Calculated properties

r2SCAN gives a freestanding nanowire (growth direction [110], diameter 0.58 nm) of molybdenum disilicide (MoSi2) (space group I4/mmm) (periodic Mo3Si6 cell of 9 atoms, current parallel to the wire, at 300 K) (remark: not checked against measurements; partly reconstructed from the ideal cut; gapped, so only thermal carriers conduct and the value is very unsure) a Sharvin conductance of 0.0258 G₀, a ballistic conductance per unit area of 0.0075 ×10¹⁵ S/m², a Sharvin conductance per unit area relative to the bulk value of 0.0669 and a (σ/τ)/(σ/τ)_bulk at equal constant τ of 0.0257.
HSE06 on r2SCAN geometries predicts that an In atom (with a share of the trapped electrons; neighbours O at 2.08, 2.17, 2.19 and 2.20 Å; nearest metal In at 2.92 Å; 2.45 Å from the defect) at an O vacancy holding one H (charge -1; as H on metal; the missing O was bonded to 4 In; nearest metals In at 2.2 Å, In at 2.4 Å, In at 2.5 Å, In at 2.6 Å and In at 2.6 Å) in amorphous In-Ga-Zn oxide (In:Ga:Zn = 10:1:1) (remark: such values missed their lab check, which had only other elements; a learned potential made the glass; it may ionize in a larger cell; metals trap two of the electrons, and in HSE06 such forms are almost never as stable as charge +1) has a C_Q (e²qQ/h) of ¹¹⁵In of 209 MHz and a ηQ of 0.45.
PBEsol predicts that the band of the umbrella of CH3 bonded to Si (3 modes per cell) at the reacting site after the step N-H* + SiMe3(NMe2) → N-SiMe3* + HNMe2 on α-cristobalite SiO2(101) with a surface NH2 density of 4.9 nm⁻² (supercell cross-section 1.6 nm²) (remark: not checked against measurements; one of several forms of this termination; the product may have lower forms; rough, from few k-points) has a per-cell infrared absorption intensity summed over x and y in the surface plane of 140 km/mol.
rev-vdW-DF2 gives solid Ga2(tmeda)(Me)6 (molecular crystal, space group P21/c, 2 formula units per primitive cell) a ⟨Ga–C⟩ of 1.999 angstrom, a ⟨Ga–N⟩ of 2.195 angstrom, a closest approach of hydrogen atoms in different molecules of 2.20 angstrom, an intermolecular d_min(C···H) of 2.78 angstrom and a closest approach of carbon atoms in different molecules of 3.73 angstrom.
optB88-vdW//rev-vdW-DF2 predicts that Ru(EtCp)2 adsorbed on Ru(0001) precovered with 10.1 H per nm² (cell cross-section 1.59 nm^2) (remark: the same calculation in rev-vdW-DF2 missed its lab check on clean surfaces; the search may have missed a lower arrangement of the layer) has an adsorbate binding energy (negative = attractive) of -1.28 eV and an adsorption energy difference from the bare surface (positive if weaker) of 0.17 eV.
HSE06 on r2SCAN geometries predicts that an O atom (bonded to 2 In and 1 Ga; 3.81 Å from the defect) at an O vacancy holding one H (charge +1; as H on metal; the missing O was bonded to 1 In, 1 Ga and 1 Zn; nearest metals Ga at 1.5 Å, Zn at 2.4 Å, In at 3.3 Å, Zn at 3.4 Å and Zn at 3.4 Å) in underdense amorphous InGaZnO4 of density 5.24 g/cm³ (remark: such values missed their lab check; a learned potential made the glass) has an electric quadrupole coupling constant C_Q of the O-17 nucleus of 5.85 MHz.
ωB97M-V/SMD//B3LYP-D4 with 12 explicit outer waters plus a DLPNO-CCSD(T) correction found without them predicts that the aqueous equilibrium [Sn(H2O)5]²⁺ + H2PO4⁻ ⇌ [Sn(H2PO4)(H2O)4]⁺ + H2O (ligand, in any protonation state: phosphate) (remark: the same calculation in ωB97M-V/SMD missed its lab check; the method's mean absolute error on like measurements is 2.3 log units) has a base-10 logarithm of the binding constant K at 25 °C of 0.1.
PBEsol gives HfO2 (polar orthorhombic, No. 29) doped with Y on 6.25% of cation sites and F on 3.12% of anion sites (fully relaxed, one Hf30Y2O62F2 SQS, lowest unconstrained polarization switching pathway found for 32 f.u.) (remark: not checked against measurements) a barrier height for polarization switching of 48.9 meV per formula unit.
DD-PBE0 + transition-state theory with r2SCAN prefactors gives V_O in a-In-Ga-O (In:Ga = 3:1) (site mean) (remark: a learned potential made the glass; not checked against measurements; only 9 of 32 sites gave a value; in r2SCAN it would probably ionise first at most sites; a larger cell would probably lower r2SCAN's barrier at most sites) a log10 vacancy hopping rate [s⁻¹], lowest-Ea jump, charge 0, 100 °C of -13.9, a log10 vacancy hopping rate [s⁻¹], lowest-Ea jump, charge 0, 250 °C of -5.9 and a log10 vacancy hopping rate [s⁻¹], lowest-Ea jump, charge 0, 400 °C of -1.4.
r2SCAN+rVV10//rev-vdW-DF2 predicts that the reaction CH2CN* → CHCN* + H* on Si-terminated CoSi2(111) (remark: the same calculation in rev-vdW-DF2 missed its lab check) has an activation energy (Ea) relative to the adsorbed reactant state of 1.15 eV.
HSE06 gives an Al atom (bonded to 3 N at 1.88 to 1.89 Å; 1.9 Å from the defect's centre; 1.0 Å into the Al0.25Ga0.75N from the interface at the N face (000-1) of GaN) at an N vacancy (charge 0; spin moment 1 μB; 0.9 Å into the GaN from the interface at the N face (000-1) of GaN) in a stack of coherently strained Al0.25Ga0.75N on GaN(0001) (remark: one small model of the interface; the alloy is an ordered stand-in) an IAO atomic charge of aluminum in the electronic ground state of 0.94 e.
transition-state theory on r2SCAN+rVV10 predicts that a single Ru adatom on W(110) with Ru in a quarter of its top layer (remark: not checked against measurements; the added element's arrangement is assumed) has a hopping rate per path in the easiest direction at 25 °C of 1.5e-05 s⁻¹, a hopping rate per path in the easiest direction at 100 °C of 0.040 s⁻¹, a hopping rate per path in the easiest direction at 250 °C of 310 s⁻¹ and a hopping rate per path in the easiest direction at 400 °C of 45000 s⁻¹.
r2SCAN-D4//ωB97X-D3(BJ) gives the gas-phase protolysis Ni(CH2CHCH2)Cp + N2H4 → Ni(CH2CHCH2)(NH2NH) + CpH (remark: the same calculation in ωB97M-V missed its lab check on activation energies) a Δ‡H at 298 K (singlet PES, referenced to separated reactants) of 82.0 kJ mol⁻¹.
RPBE-D3//r2SCAN+rVV10 predicts that dicobalt hexacarbonyl tert-butylacetylene adsorbed on bare MgO(100) (not dissociated, surface concentration 0.71E14 cm-2) (remark: not checked against measurements) has an electronic adsorption energy ΔE_ads, exothermic negative of -1.07 eV.
ωB97M-V/SMD//B3LYP-D4 with 12 explicit outer waters predicts that the ionization of [NbOCl2(OH)(H2O)2] in water to its conjugate base [NbOCl2(OH)2(H2O)]⁻ and H⁺ (remark: this method missed its lab check; the method's mean absolute error on like measurements is 1.6 log units) has an acid dissociation constant (pKa) at 25 °C of 2.1 and a standard free energy of reaction (ΔG°_r, 25 °C) of 12.2 kJ mol⁻¹.
r2SCAN+rVV10//rev-vdW-DF2 predicts that an adlayer of NbCp on Si-terminated NbSi2(10-12) (1.53 nm² cell) (remark: not checked against measurements; may be too high, as it was run without spin) has an adsorbate formation energy averaged over the layer, 0.7 nm⁻², with chemical potentials set by Nb(s), CH4(g) and H2(g) of 3.71 eV and an adsorbate formation energy averaged over the layer, 1.3 nm⁻², with chemical potentials set by Nb(s), CH4(g) and H2(g) of 3.79 eV.